Relaxed structures from a DFT study of S substituting for Co at the coincidence interface of B20 CoSi(001) with bcc Ta(110)

They can include metastable forms and reference structures, such as a clean host or a free molecule. Learned potentials proposed many of the starting structures, and made any amorphous part.

A periodic cell (Co71SSi72Ta60), relaxed in r2SCAN with the first 39 atoms held:
204
Lattice="8.7644 0 0 -4.3822 13.1466 0 -0.8282 -0.6811 22.8936" pbc="T T T"
Ta 6.814 1.23 19.333
Ta 3.39 11.872 19.344
Ta 4.036 1.223 19.433
Ta 3.067 3.836 19.439
Ta -1.591 9.248 19.395
Ta 0.177 3.867 19.543
Ta 2.211 6.533 19.49
Ta -0.606 6.578 19.518
Ta 4.35 9.303 19.473
Ta -2.513 11.923 19.539
Ta 1.364 9.167 19.638
Ta 0.454 11.748 19.551
Ta 1.081 1.313 19.651
Ta 6.048 3.891 19.733
Ta 5.11 6.6 19.804
Co 3.717 -0.098 21.542
Co -0.499 -0.012 21.451
Si -1.279 2.252 21.52
Si 2.817 10.682 21.502
Si -1.36 10.786 21.539
Si 2.891 2.192 21.569
Co 3.928 4.419 21.622
Co 3.657 8.494 21.63
Co -0.564 8.584 21.593
Co -0.596 4.449 21.699
Si 6.008 -0.083 21.807
Si -1.608 6.481 21.771
Si 2.978 6.429 21.852
Si -2.849 8.643 21.866
Si 1.578 -0.127 22.225
Co 5.139 2.089 22.169
Si 1.641 4.307 22.166
Co -3.723 10.828 22.197
Co 0.769 2.182 22.435
Si 5.997 4.259 22.443
Co 0.708 6.452 22.447
Si 1.542 8.58 22.363
Co 0.722 10.879 22.38
Co 5.092 6.525 22.614
Co 8.104 1.849 0.705
Co -0.685 10.575 0.744
Si -4.167 12.855 0.732
Co 3.758 1.866 0.764
Co 3.741 10.61 0.786
Si 0.229 12.84 0.821
Si 0.236 4.089 0.907
Si 4.651 4.055 0.856
Co 3.731 6.16 0.939
Si 0.202 8.455 0.901
Co -0.655 6.241 0.953
Si 4.604 8.469 0.974
Si 5.992 1.865 1.547
Si 1.594 1.879 1.616
Si -2.8 10.646 1.573
Si 1.578 10.656 1.631
Co -1.933 12.784 1.639
Co 6.838 4.005 1.741
Si 1.587 6.248 1.71
Co 2.485 12.789 1.681
Co 2.492 4.008 1.751
Si 5.974 6.257 1.778
Co -1.906 8.412 1.811
Co 2.446 8.401 1.758
Co 0.272 0.568 2.929
Co 4.658 0.571 2.944
Si -0.595 2.688 3.023
Si 3.798 2.693 3.04
Co 4.658 4.913 3.047
Co 0.269 9.347 3.008
Co 4.65 9.352 3.028
Si -0.614 11.48 2.989
Si 3.784 11.488 3.004
Co 0.275 4.927 3.05
Si -0.6 7.092 3.12
Si 3.77 7.079 3.103
Si 2.415 0.524 3.805
Si 6.801 0.528 3.81
Co 1.54 2.748 3.902
Co 5.928 2.744 3.908
Si 2.418 4.875 3.898
Si 6.802 4.868 3.905
Si -1.984 9.286 3.877
Si 2.398 9.277 3.867
Co -2.844 11.535 3.866
Co 1.53 11.533 3.872
Co 1.543 7.121 3.953
Co 5.911 7.118 3.966
Co -0.653 10.612 5.142
Co 3.723 10.608 5.143
Co -0.652 1.843 5.179
Co 3.728 1.835 5.183
Co -0.655 6.199 5.228
Co 3.725 6.195 5.231
Si 0.214 8.447 5.243
Si 4.59 8.453 5.243
Si -4.165 12.848 5.189
Si 0.227 12.864 5.191
Si 0.226 4.061 5.277
Si 4.604 4.051 5.283
Si -2.808 10.65 5.994
Si 1.58 10.646 6.002
Co -1.92 12.823 6.046
Co 2.463 12.796 6.045
Si 1.597 1.903 6.052
Si 5.978 1.887 6.052
Co 6.842 4.018 6.148
Si 5.967 6.236 6.097
Si 1.586 6.251 6.096
Co -1.931 8.377 6.091
Co 2.465 8.404 6.111
Co 2.46 4.009 6.159
Co 0.271 0.598 7.311
Co 0.282 9.314 7.331
Si -0.589 11.5 7.316
Co 4.648 0.583 7.354
Co 0.265 4.943 7.425
Co 4.663 4.926 7.429
Co 4.625 9.333 7.368
Si 3.725 11.429 7.409
Si -0.588 2.737 7.485
Si 3.76 2.695 7.528
Si -0.617 7.05 7.502
Si 3.775 7.075 7.458
Si -1.999 9.268 8.149
Co -2.871 11.522 8.138
Si 2.459 0.537 8.203
Si 6.794 0.496 8.193
Si 2.468 9.362 8.237
Co 1.519 11.534 8.206
Co 5.911 2.707 8.321
Si -1.947 4.886 8.332
Si 2.38 4.872 8.317
Co 1.529 7.12 8.306
Co 5.935 7.119 8.322
Co 1.528 2.749 8.39
Si 0.3 -0.218 9.446
Co -0.663 10.591 9.361
Co -0.645 1.804 9.591
Co 3.727 6.193 9.586
Si 0.159 8.419 9.654
Si 4.553 8.403 9.699
Co 3.734 1.752 9.764
Si 4.584 4.008 9.764
Co -0.647 6.162 9.838
Si 0.233 12.76 9.867
Si 0.238 4.014 10.195
Si 1.366 10.51 10.224
Si -2.716 10.585 10.186
Co 2.375 8.489 10.318
Co -2.003 12.637 10.272
Co 2.548 12.619 10.317
Si 6.041 1.709 10.42
Co -1.963 8.536 10.428
Si 1.496 1.683 10.486
Co 2.506 4.016 10.547
Co 6.702 3.955 10.46
Si 1.687 6.324 10.477
Si 5.868 6.259 10.472
S 3.918 11.12 10.953
Ta -0.594 10.536 12.204
Ta 0.127 -0.023 12.351
Ta -0.827 2.57 12.416
Ta 4.149 5.253 12.354
Ta 0.338 7.843 12.354
Ta 3.028 0.118 12.475
Ta 5.855 0.066 12.531
Ta 4.977 2.736 12.502
Ta 3.264 7.786 12.493
Ta -1.642 5.193 12.562
Ta -2.598 7.769 12.648
Ta 2.355 10.405 12.553
Ta 2.114 2.712 12.687
Ta 1.142 5.21 12.656
Ta -3.358 10.395 12.692
Ta 1.058 1.291 14.821
Ta 4.016 1.314 14.831
Ta 6.912 1.322 14.813
Ta 1.346 9.136 14.818
Ta -1.534 9.217 14.83
Ta -2.42 11.845 14.823
Ta 0.475 11.782 14.773
Ta 3.412 11.832 14.813
Ta 0.16 3.917 14.905
Ta 6.032 3.941 14.898
Ta 3.15 3.974 14.918
Ta 5.141 6.53 14.895
Ta -0.674 6.574 14.864
Ta 2.226 6.558 14.903
Ta 4.262 9.155 14.896
Ta 0.067 0.008 17.124
Ta 2.959 -0.038 17.128
Ta 5.85 -0.031 17.078
Ta -0.523 10.525 17.124
Ta -0.857 2.606 17.154
Ta 2.066 2.584 17.184
Ta 5.014 2.647 17.213
Ta 1.198 5.253 17.196
Ta -2.603 7.837 17.209
Ta 0.327 7.9 17.196
Ta 3.251 7.875 17.212
Ta -3.441 10.513 17.162
Ta 2.364 10.476 17.153
Ta -1.708 5.22 17.267
Ta 4.164 5.285 17.27

A periodic cell (Co71SSi72Ta60), relaxed in r2SCAN with the first 39 atoms held:
204
Lattice="8.7644 0 0 -4.3822 13.1466 0 -0.8282 -0.6811 22.8936" pbc="T T T"
Ta 6.814 1.23 19.333
Ta 3.39 11.872 19.344
Ta 4.036 1.223 19.433
Ta 3.067 3.836 19.439
Ta -1.591 9.248 19.395
Ta 0.177 3.867 19.543
Ta 2.211 6.533 19.49
Ta -0.606 6.578 19.518
Ta 4.35 9.303 19.473
Ta -2.513 11.923 19.539
Ta 1.364 9.167 19.638
Ta 0.454 11.748 19.551
Ta 1.081 1.313 19.651
Ta 6.048 3.891 19.733
Ta 5.11 6.6 19.804
Co 3.717 -0.098 21.542
Co -0.499 -0.012 21.451
Si -1.279 2.252 21.52
Si 2.817 10.682 21.502
Si -1.36 10.786 21.539
Si 2.891 2.192 21.569
Co 3.928 4.419 21.622
Co 3.657 8.494 21.63
Co -0.564 8.584 21.593
Co -0.596 4.449 21.699
Si 6.008 -0.083 21.807
Si -1.608 6.481 21.771
Si 2.978 6.429 21.852
Si -2.849 8.643 21.866
Si 1.578 -0.127 22.225
Co 5.139 2.089 22.169
Si 1.641 4.307 22.166
Co -3.723 10.828 22.197
Co 0.769 2.182 22.435
Si 5.997 4.259 22.443
Co 0.708 6.452 22.447
Si 1.542 8.58 22.363
Co 0.722 10.879 22.38
Co 5.092 6.525 22.614
Co 8.101 1.848 0.705
Co -0.686 10.574 0.742
Si -4.169 12.854 0.731
Co 3.755 1.866 0.764
Co 3.741 10.608 0.785
Si 0.228 12.84 0.819
Si 0.234 4.087 0.908
Si 4.649 4.054 0.857
Co 3.731 6.159 0.94
Si 0.202 8.453 0.901
Co -0.656 6.239 0.953
Si 4.604 8.467 0.975
Si 5.989 1.864 1.547
Si 1.591 1.879 1.616
Si -2.8 10.643 1.572
Si 1.577 10.654 1.629
Co -1.935 12.784 1.637
Co 6.835 4.003 1.743
Si 1.586 6.244 1.71
Co 2.484 12.788 1.679
Co 2.488 4.006 1.752
Si 5.973 6.253 1.779
Co -1.906 8.407 1.811
Co 2.446 8.397 1.757
Co 0.267 0.568 2.927
Co 4.653 0.572 2.941
Si -0.601 2.686 3.027
Si 3.792 2.693 3.041
Co 0.268 9.343 3.005
Co 4.652 9.348 3.027
Si -0.615 11.479 2.982
Si 3.782 11.486 3.002
Co 0.271 4.924 3.054
Co 4.656 4.91 3.05
Si -0.601 7.085 3.122
Si 3.769 7.074 3.106
Si 2.41 0.522 3.803
Si 6.794 0.527 3.809
Co 1.532 2.743 3.907
Co 5.921 2.741 3.911
Si 2.414 4.87 3.902
Si 6.796 4.862 3.913
Si -1.981 9.28 3.874
Si 2.399 9.276 3.861
Co -2.847 11.535 3.861
Co 1.529 11.533 3.862
Co 1.544 7.111 3.955
Co 5.913 7.113 3.971
Co -0.652 10.616 5.128
Co 3.725 10.607 5.142
Co -0.664 1.834 5.185
Co 3.716 1.835 5.182
Co -0.657 6.188 5.235
Co 3.723 6.192 5.236
Si 0.212 8.436 5.231
Si 4.595 8.447 5.24
Si -4.168 12.849 5.188
Si 0.218 12.863 5.184
Si 4.596 4.049 5.29
Si 0.216 4.054 5.284
Si -2.795 10.64 5.976
Si 1.59 10.657 5.986
Co -1.931 12.817 6.04
Co 2.454 12.796 6.044
Si 1.58 1.884 6.055
Si 5.957 1.884 6.056
Si 1.578 6.248 6.111
Si 5.966 6.234 6.114
Co -1.913 8.361 6.093
Co 2.466 8.395 6.09
Co 2.439 4.007 6.16
Co 6.835 4.013 6.164
Co 0.258 0.559 7.337
Co 4.671 9.33 7.326
Co 0.297 9.35 7.288
Si -0.59 11.506 7.31
Co 4.614 0.574 7.351
Co 4.655 4.926 7.429
Si 3.752 11.447 7.387
Si -0.621 2.691 7.474
Si 3.734 2.683 7.519
Co 0.236 4.922 7.468
Si -0.642 7.017 7.545
Si 3.81 7.106 7.464
Co -2.855 11.496 8.129
Si 2.413 0.506 8.232
Si 6.756 0.49 8.185
Si -1.957 9.233 8.163
Si 2.46 9.301 8.183
Co 1.526 11.538 8.197
Co 5.862 2.698 8.322
Si 2.362 4.903 8.296
Co 1.55 7.139 8.302
Co 1.518 2.715 8.36
Si -1.927 4.909 8.379
Co 5.917 7.139 8.406
Co -0.636 10.628 9.366
Si 0.311 8.588 9.508
Si -4.175 12.743 9.542
Co -0.693 1.717 9.559
Co 3.764 6.193 9.567
Co 3.768 10.534 9.605
Co 3.653 1.756 9.787
Si 4.49 3.953 9.783
Si 0.121 3.913 9.862
Si 0.189 12.775 9.866
Si -2.74 10.55 10.141
Si 4.689 8.436 10.225
Si 1.433 10.627 10.285
Co -2.046 12.607 10.312
Si 5.981 1.671 10.413
Co 6.668 3.86 10.443
Si 5.843 6.051 10.407
Co -1.717 8.529 10.418
Co 2.372 8.547 10.368
Co 2.495 12.651 10.36
Si 1.412 1.647 10.471
Co 2.339 4.106 10.487
Si 1.848 6.401 10.556
S -0.638 6.588 11.083
Ta -0.598 10.612 12.205
Ta 0.044 -0.075 12.28
Ta -0.797 2.554 12.356
Ta 4.102 5.238 12.359
Ta 5.851 0.045 12.512
Ta 3.002 0.147 12.472
Ta 4.953 2.714 12.519
Ta -3.472 10.377 12.509
Ta 2.497 10.518 12.507
Ta 2.1 2.735 12.648
Ta -2.598 7.756 12.602
Ta 3.319 7.815 12.551
Ta 0.447 8.054 12.572
Ta -1.716 5.14 12.675
Ta 1.125 5.246 12.689
Ta 1.047 1.28 14.785
Ta 4.001 1.313 14.828
Ta 6.911 1.323 14.799
Ta -1.519 9.223 14.796
Ta -2.437 11.83 14.773
Ta 0.461 11.8 14.765
Ta 3.413 11.844 14.78
Ta 0.158 3.904 14.908
Ta 6.002 3.92 14.937
Ta 3.123 3.975 14.91
Ta 5.128 6.536 14.904
Ta 2.217 6.583 14.938
Ta 1.411 9.214 14.866
Ta 4.316 9.192 14.863
Ta -0.686 6.572 14.961
Ta 0.068 0.004 17.107
Ta 2.954 -0.038 17.12
Ta 5.845 -0.031 17.077
Ta -0.857 2.6 17.149
Ta -3.429 10.52 17.137
Ta -0.526 10.532 17.111
Ta 2.054 2.578 17.178
Ta 5.001 2.638 17.217
Ta 1.194 5.252 17.213
Ta -2.598 7.844 17.21
Ta 0.343 7.918 17.229
Ta 3.266 7.882 17.213
Ta 2.377 10.49 17.159
Ta -1.723 5.22 17.29
Ta 4.156 5.282 17.274

A periodic cell (Co71SSi72Ta60), relaxed in r2SCAN with the first 39 atoms held:
204
Lattice="8.7644 0 0 -4.3822 13.1466 0 -0.8282 -0.6811 22.8936" pbc="T T T"
Ta 6.814 1.23 19.333
Ta 3.39 11.872 19.344
Ta 4.036 1.223 19.433
Ta 3.067 3.836 19.439
Ta -1.591 9.248 19.395
Ta 0.177 3.867 19.543
Ta 2.211 6.533 19.49
Ta -0.606 6.578 19.518
Ta 4.35 9.303 19.473
Ta -2.513 11.923 19.539
Ta 1.364 9.167 19.638
Ta 0.454 11.748 19.551
Ta 1.081 1.313 19.651
Ta 6.048 3.891 19.733
Ta 5.11 6.6 19.804
Co 3.717 -0.098 21.542
Co -0.499 -0.012 21.451
Si -1.279 2.252 21.52
Si 2.817 10.682 21.502
Si -1.36 10.786 21.539
Si 2.891 2.192 21.569
Co 3.928 4.419 21.622
Co 3.657 8.494 21.63
Co -0.564 8.584 21.593
Co -0.596 4.449 21.699
Si 6.008 -0.083 21.807
Si -1.608 6.481 21.771
Si 2.978 6.429 21.852
Si -2.849 8.643 21.866
Si 1.578 -0.127 22.225
Co 5.139 2.089 22.169
Si 1.641 4.307 22.166
Co -3.723 10.828 22.197
Co 0.769 2.182 22.435
Si 5.997 4.259 22.443
Co 0.708 6.452 22.447
Si 1.542 8.58 22.363
Co 0.722 10.879 22.38
Co 5.092 6.525 22.614
Co 8.11 1.859 0.709
Co -0.678 10.586 0.748
Si -4.159 12.865 0.736
Co 3.763 1.875 0.767
Co 3.747 10.618 0.789
Si 0.238 12.851 0.824
Si 0.243 4.101 0.91
Si 4.657 4.066 0.858
Co 3.737 6.171 0.943
Si 0.209 8.466 0.904
Co -0.65 6.251 0.955
Si 4.613 8.481 0.977
Si 6 1.881 1.55
Si 1.603 1.895 1.619
Si -2.791 10.664 1.577
Si 1.588 10.673 1.634
Co -1.924 12.801 1.647
Co 6.846 4.024 1.747
Si 1.595 6.267 1.714
Co 2.495 12.804 1.687
Co 2.498 4.025 1.754
Si 5.983 6.276 1.783
Co -1.898 8.43 1.816
Co 2.454 8.42 1.763
Co 0.285 0.59 2.934
Co 4.67 0.593 2.948
Si -0.583 2.711 3.027
Si 3.809 2.716 3.042
Co 4.667 4.938 3.049
Co 0.281 9.372 3.012
Co 4.665 9.376 3.032
Si -0.6 11.503 2.995
Si 3.8 11.512 3.012
Co 0.286 4.952 3.053
Si -0.588 7.116 3.124
Si 3.783 7.105 3.108
Si 2.431 0.551 3.814
Si 6.815 0.556 3.816
Co 1.551 2.775 3.908
Co 5.939 2.774 3.909
Si 2.433 4.908 3.901
Si 6.814 4.904 3.909
Si -1.968 9.319 3.883
Si 2.418 9.311 3.872
Co -2.828 11.566 3.876
Co 1.546 11.56 3.877
Co 1.555 7.152 3.957
Co 5.925 7.154 3.972
Co -0.631 1.873 5.187
Co 3.745 1.869 5.186
Co -0.641 6.237 5.241
Co 3.742 6.241 5.242
Si 0.231 8.485 5.247
Co -0.634 10.649 5.157
Co 3.749 10.65 5.159
Si -4.139 12.89 5.203
Si 0.243 12.894 5.199
Si 0.244 4.102 5.28
Si 4.619 4.095 5.282
Si 4.61 8.493 5.256
Si 5.993 1.926 6.049
Si -2.776 10.7 6.012
Si 1.612 10.688 6.011
Si 1.613 1.933 6.058
Co 6.853 4.069 6.145
Si 1.607 6.295 6.105
Si 5.981 6.295 6.115
Co -1.905 8.42 6.104
Co 2.478 8.44 6.106
Co 2.487 12.839 6.052
Co -1.902 12.858 6.067
Co 2.475 4.061 6.151
Co 0.308 9.363 7.341
Co 4.688 9.398 7.348
Si -0.564 11.538 7.343
Co 0.301 0.612 7.354
Co 4.662 0.623 7.36
Si -0.576 2.772 7.447
Co 0.282 4.997 7.44
Co 4.671 4.988 7.431
Si 3.797 11.508 7.414
Si 3.777 2.748 7.499
Si -0.599 7.109 7.518
Si 3.816 7.158 7.495
Si 6.824 0.549 8.187
Si -1.942 9.287 8.171
Si 2.457 9.332 8.215
Co -2.802 11.613 8.223
Co 1.581 11.572 8.196
Si 2.45 0.59 8.258
Co 1.541 2.82 8.331
Co 5.915 2.774 8.296
Si -1.948 4.944 8.309
Si 2.42 4.941 8.313
Co 1.566 7.177 8.319
Co 5.925 7.206 8.38
Co -0.662 10.64 9.403
Co -0.647 1.852 9.527
Si 4.691 -0.277 9.625
Co 3.754 6.258 9.632
Co 3.733 10.585 9.611
Si -4.129 12.836 9.601
Co 3.74 1.844 9.712
Si 0.229 8.506 9.686
Si 4.6 4.07 9.762
Co -0.619 6.224 9.758
Si 0.245 4.104 9.954
Si -2.783 10.531 10.147
Si 4.618 8.466 10.209
Si 1.394 10.692 10.279
Si 1.407 1.843 10.392
Si 6.073 1.777 10.39
Co 6.756 3.994 10.429
Co 2.345 8.577 10.394
Co 2.526 12.732 10.398
Co 2.483 4.03 10.546
Si 5.93 6.243 10.468
Si 1.693 6.369 10.498
Co -1.842 8.523 10.467
Ta -1.833 12.704 10.923
Ta -0.681 10.35 12.196
Ta -0.083 -0.114 12.259
Ta 5.392 0.113 12.336
Ta -0.705 2.57 12.339
Ta 4.14 5.252 12.349
Ta 0.32 7.757 12.38
Ta 5.145 2.868 12.497
Ta 3.213 7.778 12.529
Ta -3.62 10.302 12.477
Ta 2.353 10.52 12.522
Ta 2.395 2.338 12.613
Ta 1.223 5.09 12.629
Ta -1.585 5.199 12.554
Ta -2.656 7.752 12.637
S 2.963 -0.108 13.256
Ta 6.901 1.285 14.7
Ta 1.028 1.22 14.814
Ta -1.575 9.145 14.817
Ta 1.322 9.124 14.794
Ta 0.419 11.744 14.773
Ta 3.336 11.781 14.783
Ta 4.057 1.336 14.912
Ta 0.225 3.849 14.869
Ta 3.164 3.933 14.868
Ta 6.093 3.919 14.919
Ta -0.667 6.513 14.883
Ta 2.22 6.515 14.906
Ta 5.138 6.497 14.903
Ta 4.235 9.14 14.875
Ta -2.55 11.687 14.864
Ta 0.036 -0.018 17.1
Ta 5.834 -0.045 17.071
Ta -0.829 2.587 17.125
Ta -0.552 10.487 17.113
Ta 2.335 10.462 17.142
Ta 2.939 -0.074 17.151
Ta 2.084 2.558 17.171
Ta 5.044 2.647 17.238
Ta 1.204 5.22 17.183
Ta -2.614 7.815 17.208
Ta 0.323 7.873 17.194
Ta 3.241 7.859 17.209
Ta -3.479 10.474 17.178
Ta -1.703 5.202 17.27
Ta 4.156 5.265 17.263

A periodic cell (Co72Si72Ta60), relaxed in r2SCAN with the first 39 atoms held:
204
Lattice="8.7644 0 0 -4.3822 13.1466 0 -0.8282 -0.6811 22.8936" pbc="T T T"
Ta 6.814 1.23 19.333
Ta 3.39 11.872 19.344
Ta 4.036 1.223 19.433
Ta 3.067 3.836 19.439
Ta -1.591 9.248 19.395
Ta 0.177 3.867 19.543
Ta 2.211 6.533 19.49
Ta -0.606 6.578 19.518
Ta 4.35 9.303 19.473
Ta -2.513 11.923 19.539
Ta 1.364 9.167 19.638
Ta 0.454 11.748 19.551
Ta 1.081 1.313 19.651
Ta 6.048 3.891 19.733
Ta 5.11 6.6 19.804
Co 3.717 -0.098 21.542
Co -0.499 -0.012 21.451
Si -1.279 2.252 21.52
Si 2.817 10.682 21.502
Si -1.36 10.786 21.539
Si 2.891 2.192 21.569
Co 3.928 4.419 21.622
Co 3.657 8.494 21.63
Co -0.564 8.584 21.593
Co -0.596 4.449 21.699
Si 6.008 -0.083 21.807
Si -1.608 6.481 21.771
Si 2.978 6.429 21.852
Si -2.849 8.643 21.866
Si 1.578 -0.127 22.225
Co 5.139 2.089 22.169
Si 1.641 4.307 22.166
Co -3.723 10.828 22.197
Co 0.769 2.182 22.435
Si 5.997 4.259 22.443
Co 0.708 6.452 22.447
Si 1.542 8.58 22.363
Co 0.722 10.879 22.38
Co 5.092 6.525 22.614
Co 8.109 1.861 0.709
Co -0.678 10.587 0.748
Si -4.16 12.866 0.736
Co 3.763 1.876 0.766
Co 3.747 10.619 0.79
Si 0.237 12.852 0.824
Si 0.243 4.103 0.91
Si 4.657 4.069 0.859
Co 3.736 6.174 0.944
Si 0.209 8.467 0.906
Co -0.651 6.253 0.956
Si 4.612 8.482 0.977
Si 5.999 1.884 1.55
Si 1.602 1.898 1.619
Si -2.792 10.665 1.578
Si 1.587 10.674 1.635
Co -1.925 12.802 1.647
Co 6.845 4.028 1.748
Si 1.594 6.271 1.716
Co 2.493 12.806 1.687
Co 2.496 4.029 1.754
Si 5.982 6.281 1.785
Co -1.899 8.433 1.818
Co 2.453 8.422 1.765
Co 0.282 0.593 2.932
Co 4.668 0.596 2.947
Si -0.585 2.715 3.025
Si 3.806 2.721 3.04
Co 4.665 4.944 3.05
Co 0.28 9.375 3.015
Co 4.665 9.378 3.034
Si -0.602 11.505 2.996
Si 3.798 11.514 3.013
Co 0.283 4.958 3.054
Si -0.588 7.121 3.127
Si 3.783 7.111 3.111
Si 2.427 0.555 3.812
Si 6.813 0.559 3.814
Co 1.547 2.782 3.906
Co 5.936 2.78 3.907
Si 2.431 4.916 3.901
Si 6.812 4.911 3.91
Si -1.968 9.322 3.888
Si 2.417 9.315 3.876
Co -2.829 11.568 3.878
Co 1.544 11.561 3.878
Co 1.553 7.16 3.961
Co 5.924 7.161 3.976
Co -0.635 1.88 5.184
Co 3.739 1.876 5.182
Co -0.646 6.247 5.245
Co 3.74 6.25 5.246
Co -0.635 10.652 5.162
Co 3.75 10.652 5.161
Si -4.143 12.894 5.2
Si 0.238 12.896 5.193
Si 0.239 4.113 5.281
Si 4.617 4.107 5.28
Si 0.23 8.49 5.257
Si 4.61 8.498 5.264
Si 5.99 1.934 6.04
Si -2.777 10.703 6.017
Si 1.612 10.688 6.013
Co 2.486 12.84 6.048
Si 1.605 1.944 6.053
Co 2.468 4.076 6.146
Co 6.848 4.081 6.145
Si 1.603 6.306 6.111
Si 5.982 6.306 6.124
Co -1.905 8.429 6.12
Co 2.478 8.447 6.116
Co -1.906 12.858 6.064
Co 0.293 0.622 7.348
Co 4.663 0.628 7.341
Si -0.586 2.785 7.445
Co 0.271 5.011 7.44
Co 4.671 5 7.431
Co 0.306 9.372 7.356
Co 4.692 9.405 7.356
Si -0.565 11.543 7.35
Si 3.801 11.514 7.42
Si 3.773 2.763 7.473
Si -0.606 7.115 7.541
Si 3.819 7.17 7.506
Si 2.434 0.603 8.223
Si 6.822 0.557 8.171
Si -1.941 9.306 8.195
Si 2.465 9.343 8.229
Co -2.801 11.625 8.232
Co 1.589 11.57 8.188
Co 1.526 2.841 8.318
Co 5.905 2.78 8.287
Si -1.949 4.945 8.328
Si 2.41 4.951 8.315
Co 1.561 7.184 8.329
Co 5.93 7.215 8.401
Co -0.646 10.672 9.428
Co -0.677 1.865 9.519
Si 4.716 -0.263 9.594
Co 3.724 1.837 9.637
Co 3.752 6.265 9.636
Co 3.759 10.599 9.635
Si -4.11 12.858 9.623
Si 4.575 4.066 9.737
Si 0.232 8.517 9.694
Co -0.633 6.213 9.817
Si 0.213 4.083 10.051
Si -2.753 10.573 10.181
Si 4.63 8.501 10.279
Si 1.419 10.718 10.296
Si 6.027 1.743 10.387
Si 1.392 1.867 10.36
Co 6.697 3.964 10.448
Co 2.345 8.587 10.401
Co 2.543 12.743 10.366
Co 2.483 4.016 10.536
Si 5.905 6.241 10.483
Si 1.706 6.367 10.499
Co -1.83 8.547 10.485
Ta -1.786 12.786 10.98
Ta -0.606 10.366 12.246
Ta -0.003 -0.129 12.304
Ta 5.617 -0.045 12.433
Ta -0.827 2.494 12.363
Ta 4.155 5.175 12.351
Ta 0.343 7.74 12.383
Ta 4.954 2.667 12.498
Ta 3.257 7.724 12.533
Ta -3.508 10.344 12.54
Ta 2.451 10.427 12.518
Ta 2.172 2.425 12.649
Ta -1.627 5.142 12.562
Ta 1.174 5.096 12.618
Ta -2.625 7.736 12.645
Co 3.039 -0.054 13.184
Ta 6.892 1.244 14.738
Ta 1.014 1.22 14.827
Ta -1.533 9.138 14.814
Ta 1.354 9.087 14.788
Ta -2.488 11.723 14.839
Ta 0.471 11.694 14.801
Ta 3.377 11.769 14.774
Ta 4.041 1.296 14.919
Ta 0.175 3.843 14.861
Ta 3.127 3.903 14.866
Ta 6.043 3.873 14.876
Ta -0.676 6.492 14.874
Ta 2.216 6.497 14.899
Ta 5.131 6.466 14.893
Ta 4.262 9.12 14.877
Ta 2.945 -0.082 17.147
Ta 5.841 -0.055 17.079
Ta 0.058 -0.032 17.099
Ta -0.847 2.583 17.133
Ta 2.358 10.449 17.141
Ta -0.537 10.481 17.112
Ta 2.064 2.55 17.172
Ta 5.024 2.633 17.218
Ta 1.196 5.217 17.183
Ta -2.606 7.803 17.202
Ta 3.249 7.845 17.207
Ta 0.328 7.861 17.194
Ta -3.456 10.465 17.166
Ta -1.711 5.191 17.262
Ta 4.153 5.258 17.259
